Simulation summary

Q: What does RPBE//r2SCAN+rVV10 give for the reaction Mo(MeCp)(CO)2(NO) → Mo(MeCp)(CO)(NO)* + CO* (Mo(MeCp)(CO)2(NO) = dicarbonyl(methylcyclopentadienyl)(nitrosyl)molybdenum) on bare Ru(0001) slab (slab cell with a surface area of 1.01 nm²) (remark: not checked against measurements)?
A: The ΔEr for forming the adsorbed products from the non-interacting reactants, with the surface annealed is -2.20 eV.

Q: What does optB88-vdW//rev-vdW-DF2 give for the reaction AlF2* → AlF* + F* on Mo(110) (remark: this method puts whole depositions too far uphill)?
A: The ΔE of reaction with adsorbates at infinite separation is 0.18 eV.

Q: What does rev-vdW-DF2//r2SCAN+rVV10 give for the reaction O-H* + Hf(NMe2)4 → O-Hf(NMe2)3* + HNMe2 (Hf(NMe2)4 = tetrakis(dimethylamido)hafnium) at a full inhibitor layer of butyl(dimethylamino)dimethylsilane (bound by SiMe2(nBu)(NMe2) + H* → SiC6H15* + C2H7N; 2.1 per nm²) on amorphous SiO2 with 4.1 OH per nm² (1.45 nm² cell) (remark: not checked against measurements; one patch of a glass that a learned potential made; the slab has a lower form)?
A: The ΔE, separated reactants → adsorbed products is -0.67 eV and the reaction energy from the separated reactants to the separated products is -0.34 eV.

Task: estimate the rev-vdW-DF2//r2SCAN+rVV10 result for the reaction SiH2(g) + Cl* → SiH2Cl* (insertion in a surface bond) at a surface Si atom on Si(001)-2x1:Cl (lateral cell area of 2.36 nm²) (remark: not checked against measurements; a structure isn't fully relaxed).
Answer: reaction energy with the separated reactants as the zero of energy, to the product -2.63 eV